Simulation summary

1. H-elimination step cyclo[CCH2CH2CHCHCH2CHCH]* → cyclo[CCH2CH2CHCCH2CHCH]* + H* on an Rh(100) slab: RPBE//rev-vdW-DF2 activation barrier from the adsorbed reactant 0.37 eV
2. the reaction Al(Me-amd)(CH3)* → Al(CH3)* + Me-amd* on Al-terminated NiAl(100), Me-amd: N,N'-dimethylacetamidinate: optB88-vdW//rev-vdW-DF2 (remark: the same calculation in rev-vdW-DF2 missed its lab check) activation barrier from the adsorbed reactant 0.76 eV
3. the reaction Ir(MeCp)(chd)* → Ir(cyclo[CH2CHCHCHCHCH])(MeCp)* + H* on Ir(211), chd: 1,3-cyclohexadiene: rev-vdW-DF2 (remark: this method missed its lab check; an adsorbate's ring lies on the surface, and has nearly left its metal; DFT didn't follow the whole path) activation barrier from the adsorbed reactant 0.96 eV
4. CH3CH(CH3)OH* dissociation to CH3C(CH3)OH* + H* on CH2CHCHCH2/Ru(0001) with 2.0 CH2CHCHCH2 species/nm², periodic surface cell of 1.02 square nanometres: rev-vdW-DF2 (remark: this method missed its lab check on clean surfaces' barriers) activation barrier from the adsorbed reactant 0.95 eV, energy of the transition state less that on the clean surface, both relative to the gas 0.33 eV
5. surface reaction CH3CH(CH3)OH(ads) → CH3CH(CH3)O(ads) + H(ads) on Cp-covered Mo(110) (2.3 Cp nm⁻²), periodic surface cell of 1.75 square nanometres: RPBE//rev-vdW-DF2 (remark: the reactant is unbound in this method, so this means little) activation barrier from the adsorbed reactant 0.26 eV